Simulation summary

When sphalerite-structure ZnO:(Na,Al) with 25 at.% Na and 25 at.% Al relative to all cations (zero external stress, random alloy modelled by one Zn₂₄Na₁₂Al₁₂O₄₈ SQS) is calculated with r2SCAN+rVV10 (remark: not checked against measurements), the lattice constant a is 4.571 Å.
We ran LDA on lithium and titanium co-doped AlN, hexagonal BN-like polymorph with planarity enforced, 2.08% and 4.17% of cation sites respectively (zero external stress, random alloy modelled by one Al₄₅Ti₂LiN₄₈ SQS) (remark: not checked against measurements) and found that its lattice constant a is 3.285 Å and its c-axis length is 4.110 Å.
We ran PBEsol on rock salt AlN with Zn on 25% of the cation sites and Sn on 25% of the cation sites (stress-free, one quasi-random Al24Zn12Sn12N48 cell) (remark: not checked against measurements) and found that its lattice constant a is 4.278 Å.
When rock-salt AlN co-doped with 4.17 at.% Mg and 4.17 at.% Ge (cation basis) (zero external stress, random alloy modelled by one Al₄₄Mg₂Ge₂N₄₈ SQS) is calculated with LDA (remark: not checked against measurements), the lattice constant a is 4.027 Å.
We ran LDA on layered hexagonal (held flat) AlN with Ca on 16.7% of the cation sites and Ti on 16.7% of the cation sites (clamped to the wurtzite phase's (0001) plane at +1% biaxial strain, one quasi-random Al32Ca8Ti8N48 cell) (remark: not checked against measurements) and found that its lattice constant a is 3.261 Å and its c-axis length is 4.422 Å.
We ran r2SCAN on magnesium and silicon co-doped AlN, hexagonal BN-like polymorph with planarity enforced, 16.7% and 16.7% of cation sites respectively (Al₃₂Mg₈Si₈N₄₈ SQS supercell, one configuration, coherent with wurtzite (0001) at +1% biaxial strain) (remark: not checked against measurements) and found that its lattice constant a is 3.151 Å and its c-axis length is 4.388 Å.
We ran LDA on Sc-doped SrZrO₃ perovskite with 1 Sc on Zr sites and 1 interstitial hydrogen per 8 f.u. (lowest-energy configuration found, zero stress, space group P1, pseudocubic axes with a ≤ b ≤ c) (remark: not checked against measurements) and found that its a is 4.043 Å, its lattice constant b is 4.061 Å, its cell length c is 4.062 Å, its V_cell/Z is 66.69 Å³, its mean interoctahedral B–X–B bond angle is 153.8 degrees and its maximum deviation from 90° of the angles between lattice vectors is 0.8 degrees.
We ran LDA on layered hexagonal (held flat) AlN with Mg on 12.5% of the cation sites and Hf on 12.5% of the cation sites, with the dopants confined to every second basal plane (stress-free, Al36Mg6Hf6N48 cell) (remark: not checked against measurements) and found that its lattice constant a is 3.368 Å and its c-axis length is 4.213 Å.
We ran r2SCAN on wurtzite ZnS containing 4.17 at.% calcium relative to total cations (zero external stress, random alloy modelled by one Zn₄₆Ca₂S₄₈ SQS) (remark: not checked against measurements) and found that its lattice constant a is 3.836 Å and its c-axis length is 6.275 Å.
We ran PBEsol on zinc blende ZnO with Mn on 25% of the cation sites (stress-free, one quasi-random Zn36Mn12O48 cell) (remark: not checked against measurements; an electronic state is unsure) and found that its lattice constant a is 4.583 Å.
We ran LDA on rock salt Al0.67Sc0.33N with P on 2.08% of the anion sites (stress-free, one quasi-random Al32Sc16PN47 cell) (remark: not checked against measurements) and found that its lattice constant a is 4.200 Å.
We ran LDA on TiO₂ (anatase, 16 f.u.) with La on 1 of the Ti sites and Cl on 1 of the O sites (lowest in energy of the arrangements tried, cell shape and volume relaxed, space group P1, parent anatase cell axes with a ≤ b) (remark: not checked against measurements) and found that its a is 3.752 Å, its lattice constant b is 3.756 Å, its cell length c is 10.078 Å, its V_cell/Z is 35.49 Å³ and its maximum deviation from 90° of the angles between lattice vectors is 1.7 degrees.
We ran PBEsol on rutile TiO2 with 2 Al for Ti and 1 O vacancy in 8 formula units (lowest arrangement found, (101) film clamped to the lattice of SnO2, space group P1, the ideal rutile cell's axes) (remark: not checked against measurements; the film keeps a shear from its dopants' order) and found that its a is 4.755 Å, its lattice constant b is 4.770 Å and its cell length c is 2.909 Å.
When lithium and silicon co-doped GaN, hexagonal BN-like polymorph with planarity enforced, 2.08% and 4.17% of cation sites respectively (zero external stress, random alloy modelled by one Ga₄₅Si₂LiN₄₈ SQS) is calculated with r2SCAN (remark: not checked against measurements), the lattice constant a is 3.292 Å and the c-axis length is 4.718 Å.
When cubic CuBe (space group Pm3̄m) is calculated with PBEsol, the a is 2.665 Å. In the lab, CuBe (Pm-3m) shows a = 2.7 Å (γ, CsCl type, equilibrium precipitate in Cu-Be alloy).
We ran PBEsol on Zn/Sb co-substituted rutile TiO₂ (2 Zn and 4 Sb per 12 f.u., each replacing one Ti) (lowest arrangement found, stress-free, space group Cmmm, the ideal rutile cell's axes a ≤ b) (remark: not checked against measurements) and found that its a is 4.641 Å, its lattice constant b is 4.641 Å, its cell length c is 3.039 Å, its V_cell/Z is 32.73 Å³ and its maximum deviation from 90° of the angles between lattice vectors is 0.1 degrees.
We ran PBEsol on lithium and titanium co-doped GaN, hexagonal BN-like polymorph with planarity enforced, 2.08% and 4.17% of cation sites respectively (zero external stress, random alloy modelled by one Ga₄₅Ti₂LiN₄₈ SQS) (remark: not checked against measurements) and found that its lattice constant a is 3.313 Å and its c-axis length is 4.696 Å.
When zinc blende AlN with B on 4.17% of the cation sites and Y on 4.17% of the cation sites (stress-free, one quasi-random Al44B2Y2N48 cell) is calculated with r2SCAN+rVV10 (remark: not checked against measurements), the lattice constant a is 4.373 Å.
We ran r2SCAN+rVV10 on perovskite-phase BaTiO₃ with 1 zinc substituted for titanium and 1 oxygen vacancy for every 8 formula units (most stable configuration found, fully relaxed, monoclinic Cm, pseudocubic a ≤ b ≤ c) (remark: not checked against measurements) and found that its a is 3.989 Å, its lattice constant b is 3.989 Å, its cell length c is 4.047 Å, its V_cell/Z is 64.40 Å³, its mean interoctahedral B–X–B bond angle is 172.7 degrees and its maximum deviation from 90° of the angles between lattice vectors is 0.1 degrees.
When magnesium and germanium co-doped AlN, hexagonal BN-like polymorph with planarity enforced, 8.33% and 8.33% of cation sites respectively (zero external stress, random alloy modelled by one Al₄₀Mg₄Ge₄N₄₈ SQS) is calculated with PBEsol (remark: not checked against measurements), the lattice constant a is 3.322 Å and the c-axis length is 4.186 Å.
When zinc and titanium co-doped AlN, hexagonal BN-like polymorph with planarity enforced, 16.7% and 16.7% of cation sites respectively (Al₃₂Zn₈Ti₈N₄₈ SQS supercell, one configuration, coherent with wurtzite (0001) at 0% biaxial strain) is calculated with r2SCAN+rVV10 (remark: not checked against measurements), the lattice constant a is 3.164 Å and the c-axis length is 4.510 Å.
When sphalerite-structure GaN:(Be,Ge) with 25 at.% Be and 25 at.% Ge relative to all cations (zero external stress, random alloy modelled by one Ga₂₄Be₁₂Ge₁₂N₄₈ SQS) is calculated with LDA (remark: not checked against measurements), the lattice constant a is 4.318 Å.
When polar orthorhombic (Pca21) HfO2 with Si on 6.25% of the cation sites and Ti on 6.25% of the cation sites (stress-free, one quasi-random Hf28Si2Ti2O64 cell) is calculated with PBEsol (remark: not checked against measurements; the polar phase is strongly distorted), the lattice constant a is 5.291 Å, the b is 4.968 Å and the c-axis length is 5.018 Å.
When wurtzite GaN with Li on 16.7% of the cation sites and Ta on 16.7% of the cation sites (stress-free, one quasi-random Ga32Li8Ta8N48 cell) is calculated with r2SCAN (remark: not checked against measurements), the lattice constant a is 3.265 Å and the c-axis length is 5.142 Å.